iridium platinum silicide IrPtSi (F-43m), Si-site Ge, 1 out of 8 by r2SCAN => substitution energy 1.4 eV
titanium cobalt selenide Ti6CoSe2 (P-62m), (10-10)-oriented surface, 17.8 Å slab by PBEsol => work function 3.7 eV
YAgSSe (R-3m), (10-11) surface, 11.2 Å film by rev-vdW-DF2 => ionization potential 5.4 eV
Sc3HfCu2 (P4/mmm), (110) surface, 9.0 Å film by vdW-DF3-opt1 => work function 3.6 eV
YSnSe2O (Cmme), Zr substituting for Y, 1 in 6 by PET-OMat-S (machine-learned potential) (remark: doubtful: it includes the strain energy of another functional's geometry) => substitution energy 0.4 eV
Sc2RuNi intermetallic (Fm-3m), (1 1 0)-oriented surface, 6.7 Å slab by r2SCAN => work function 4.1 eV
Nb2V5Mo5 (C2/m), neutral Mo-on-Nb antisite, 36-atom cell, from the pure elements by r²SCAN+SOC (remark: doubtful: it includes the strain energy of another functional's geometry) => formation energy -0.2 eV
Hf4NbCN4 (Cm), neutral O interstitial, 30-atom cell, from the pure elements by r2SCAN (remark: doubtful) => formation energy -0.7 eV
La4Ag3Sn (I4/mmm) by r²SCAN+SOC => density of states within about 0.2 eV of the Fermi level 1.018 states/eV per atom
WSSe (Pmma) by HSE06+D3(BJ) (remark: doubtful: it includes the strain energy of another functional's geometry) => formation energy -0.8 eV/atom
ordered AlP0.5As0.5 (P-6m2), (11-20)-oriented surface, 9.1 Å slab by PBEsol+D3(BJ) => electron affinity 4.2 eV
RuSn2 intermetallic (I4/mcm), Ru-site Bi, 1 out of 8 by PBEsol => density of states within about 0.4 eV of the Fermi level 0.526 states/eV per atom
InGaAs2 (Pmm2) by r²SCAN-L => calculated gap between filled and empty levels 0.125 eV
MnFe3Co (Imm2), (010) surface, 3.5 Å film by MEAM (force field) => surface energy 2.1 J/m2
silver copper tin selenide Ag2CuSnSe4 (I-42m), neutral antisite Se on the Sn sublattice, vs. pure elements, 32 atoms/cell by PET-OMat-S (machine-learned potential) => formation energy 1.9 eV
Au5Cu4 (I4/mmm) by EAM (force field) (remark: doubtful: it relaxed to a cell whose proportions differ from the given one's by over 8%) => lowest optical phonon at the zone centre (negative if imaginary) 70.43 cm⁻¹
Ti3Ni intermetallic, slab cut parallel to the (001) plane, roughly 8 angstroms thick by PBEsol => calculated band gap 0.0 eV
La2Rh2Au (Cmmm) by r²SCAN+D3(BJ) => density of states within about 0.4 eV of the Fermi level 0.602 states/eV per atom
Na2HOBr (P21/m), neutral Li interstitial defect, vs. pure elements, 30 atoms/cell by r²SCAN+D4 => formation energy 1.6 eV
Ba3Ga2 (C2/c), (110) surface, 12.3 Å film by optPBE-vdW => density of states within about 0.2 eV of the Fermi level 0.906 states/eV per atom
RhNbSe2Te2 (Pm), 2D form, 1-layer-thick film by r²SCAN+rVV10 => calculated band gap 0.2 eV
BaAl2Se2Te2 (Cccm) by PBEsol => bulk modulus 26 GPa
ZrAuZn2 intermetallic (F-43m), (1 1 0)-oriented surface, 9.1 Å slab by HSE06 (remark: doubtful: it includes the strain energy of another functional's geometry) => surface energy 1.3 J/m2
CdInSbSe (R3m), (11-20)-oriented surface, 11.2 Å slab by TASK => ionization potential 5.2 eV
CdZn2S2Se (R3m), (11-20)-oriented surface, 9.8 Å slab by r²SCAN+D4 => ionization potential 6.0 eV
hafnium tin sulfide HfSn2S6 (C2/m), 2D form, 2-layer by r²SCAN+D3(BJ) => mean distance to the nearest neighbour 2.551 Å, height between the outermost atoms 8.904 Å, mean spacing of the layers 5.978 Å
MnAu2Al (P63/mmc), neutral Au-on-Al antisite, 32-atom cell by HSE06 => density of states within about 0.4 eV of the Fermi level 0.223 states/eV per atom, spin polarisation near the Fermi level 2.93 %, largest spin moment on one atom 4.571 μB
NbRh5In4 intermetallic (P4/mmm), (1 1 0)-oriented surface, 8.6 Å slab by HISS => density of states within about 0.2 eV of the Fermi level 0.408 states/eV per atom
lanthanum ruthenium indium boride LaRu2In2B (P4/mmm), neutral He interstitial defect, periodic cell with 24 atoms by vdW-DF3-opt2 => density of states within about 0.4 eV of the Fermi level 0.443 states/eV per atom
zirconium copper aluminum silicide Zr3CuAl3Si2 (P-62m), (10-10)-oriented surface, 17.4 Å slab by PBEsol => density of states within about 0.2 eV of the Fermi level 0.514 states/eV per atom
Sr2Ag4ZnSn3 (C222), Eu substituting for Sr, 1 in 6 by PBEsol => density of states within about 0.4 eV of the Fermi level 0.643 states/eV per atom, spin polarisation near the Fermi level 30.29 %, net spin moment of the cell 7.076 μB, largest spin moment on one atom 6.843 μB
Sc2IrCoGa4 (Amm2) by vdW-DF3-opt2 => calculated band gap 0.0 eV